Computed values

With PBE0-D3(BJ)//ωB97X-D3(BJ), we obtain for the gas-phase dissociative electron attachment e⁻ + SiCl(OMe)2 → SiCl(OMe) + OCH3⁻ (remark: not checked against measurements) a thermodynamic threshold (T = 0 K) of 1.44 eV. With ωB97M-V//ωB97X-D3(BJ), we obtain for electron-impact ion-pair formation from gas-phase HfCl2(NH3) producing HfCl2⁻ and NH3⁺ (remark: not checked against measurements; spin-contaminated) a thermodynamic threshold (T = 0 K) of 9.62 eV. With ωB97M-V//ωB97X-D3(BJ), we obtain for the gas-phase dissociative electron attachment e⁻ + BH(OEt) → BH + OEt⁻ (remark: not checked against measurements) a thermodynamic threshold (T = 0 K) of 3.44 eV. Calculations on the gas-phase dissociative ionization e⁻ + B(CH2tBu)Cl2 → B(CH2tBu)Cl + Cl⁺ + 2 e⁻ with ωB97M-V//ωB97X-D3(BJ) (remark: not checked against measurements) yield a thermodynamic threshold (T = 0 K) of 18.21 eV. With r2SCAN-D4//ωB97X-D3(BJ), we obtain for the gas-phase dissociative electron attachment e⁻ + OsCp → Os + Cp⁻ (remark: not checked against measurements; a structure keeps a stray imaginary mode) a thermodynamic threshold (T = 0 K) of 1.81 eV. Calculations on the reaction ReO2(NH2)(g) + e⁻ → ReO2⁺(g) + NH2(g) + 2e⁻ with r2SCAN-D4//ωB97X-D3(BJ) (remark: not checked against measurements; a ground state's spin is unsure) yield a thermodynamic threshold (T = 0 K) of 13.76 eV. With CCSD(T)//ωB97X-D3(BJ), we obtain for the gas-phase dissociative ionization e⁻ + SnMeCl3 → SnMeCl2⁺ + Cl + 2 e⁻ (remark: not checked against measurements) a thermodynamic threshold (T = 0 K) of 11.59 eV. Calculations on the gas-phase ion-pair formation e⁻ + GeMeCl3 → GeMeCl2⁺ + Cl⁻ + e⁻ with B2GP-PLYP-D3(BJ)//ωB97X-D3(BJ) (remark: not checked against measurements) yield a thermodynamic threshold (T = 0 K) of 8.13 eV.